First-principles data

PtAl2 (Fm-3m), N trapped at a vacancy of Pt, N next to 4 Al / RPBE on rescaled r2SCAN geometries (remark: not checked against measurements; the lowest interstitial has a host atom off its site, which may take a high barrier to reach; in the undisturbed crystal it would dissolve less, bind to vacancies much more strongly and perhaps move faster) / binding energy Eb between the vacancy and the N interstitial (zero-point vibrations omitted, positive if binding is favourable) 1.73 eV / trapping energy of interstitial nitrogen at the vacancy (positive if trapping is favourable, including r2SCAN zero-point energy) 1.73 eV
CoSi (P2_13), N at a vacancy trap on the Co sublattice, nitrogen with 3 Si and 1 Co in its coordination shell / DFT (r2SCAN) (remark: not checked against measurements) / binding energy Eb between the vacancy and the N interstitial (zero-point vibrations omitted, positive if binding is favourable) 0.74 eV / interstitial N–vacancy binding energy including zero-point energy (positive = attractive) 0.76 eV